DFT results

Ni2Pt4Ge3 (space group Amm2); DFT (PBEsol); maximum first-shell Ge–neighbour separation r_max 2.700 Å